Calculated properties

According to HSE06@PBE, InGaAlN3 (#8) (+2.4% [100] uniaxial strain) has a computed minimum vertical band gap of 2.200 eV.

At the HSE level, InAl2BP4 (R3m) shows a computed minimum vertical band gap of 1.053 eV.